Compound; Space group; System; Method; Result; experimental value
TiIrO4; Cmmm; neutral O vacancy (next to 1 Ir and 2 Ti), 24-atom cell, from the pure elements; DFT (LDA); formation energy 4.28 eV; -
Zr3TiO8; I-42m; -; PBE0; computed band gap 5.86 eV; -
Ag4TiS4; I-42m; (100) surface, 11.8 Å film; DFT-PBEsol; "mean distance to the nearest neighbour 2.357 Å; distance between the film's outermost nuclei 12.08 Å; shortest distance between two atoms 2.261 Å"; -
In; -; (001)-oriented film, slab thickness of about 13 Å; DFT (LDA); work function 4.07 eV; -
ordered Ge1.5Si1.5N4; Imm2, orthorhombic; substitutional aluminum impurity at the germanium site (AlGe) (6-fold site), on 1 of 6 sublattice sites; DFT (LDA); "computed widest gap near the Fermi level 2.233 eV; computed gap between filled and empty levels 0.000 eV"; -
Al2O3 (100); Pbcn, orthorhombic; 10.6 Å thick; DFT-HSE06; electron affinity 1.64 eV; Al2O3 (phase not stated): electron affinity 1.35 eV
MnSe; -; (001)-oriented film, ≈8 Å thick, Mn → Zn substitution at the outermost Mn sites; PW91; "density of states within about 0.2 eV of the Fermi level 0.370 states/eV per atom; spin polarisation near the Fermi level 35.84 %; largest spin moment on one atom 4.008 μB"; -
TiTaSi4; F222, orthorhombic; neutral titanium monovacancy (VTi), 36-atom host supercell, chemical potentials taken from the elemental phases; DFT-PBEsol; formation energy 4.02 eV; -